Calculated properties

According to r²SCAN, an O atom (neighbours Ga at 1.81 Å (which has 4 O), Zn at 1.99 Å (4 O), Zn at 2.05 Å (4 O), Zn at 2.06 Å (3 O); 2.8 Å from the defect) at an O vacancy holding one H (charge +1; as H on metal; the missing O was bonded to 1 Ga and 2 Zn; nearest metals Ga at 1.9 Å, Zn at 2.1 Å, Zn at 2.2 Å, Zn at 3.0 Å and Ga at 3.0 Å) in a-InGaZnO4 at a low density of 5.24 g/cm³ (remark: not checked against measurements; a learned potential made the glass; includes a lasting rearrangement of the glass; without the cell's charged background, about 0.2 eV higher per unit of positive charge; with the core hole its sign may differ) has an initial-state ΔBE(O 1s) vs. the O mean in the defect-free film of 0.81 eV and an initial-state O 1s core-level binding energy shift relative to the same atom in the defect-free structure of 0.48 eV.